DFT results

intermetallic Zr2Ir5Ga (Pbam); DFT-r2SCAN; electrons per atom (filled shells, Zr 4d) 3.0; band centre from the Fermi level (filled shells, Zr 4d) -3.57 eV; electrons per atom (filled shells, Ir 5d) 7.9; band centre from the Fermi level (filled shells, Ir 5d) -3.12 eV; electrons per atom (filled shells, Ga 4s) 1.1; band centre from the Fermi level (filled shells, Ga 4s) -7.63 eV
scandium hafnium niobium nitride Sc2Hf3NbN6 (C2/m); DFT-r2SCAN; nearest neighbours (Hf–N) 2.19 Å; nearest neighbours (Sc–N) 2.24 Å; nearest neighbours (Nb–N) 2.28 Å
intermetallic CoPdPt (Cmcm); DFT-r2SCAN; net moment 0.9 μB/atom
intermetallic RhPd4Al5 (P4/mmm); DFT-r2SCAN; elastic constant (C11) 221 GPa; elastic constant (C12) 154 GPa; elastic constant (C13) 165 GPa; elastic constant (C33) 204 GPa; elastic constant (C44) 98.1 GPa; elastic constant (C66) 93.4 GPa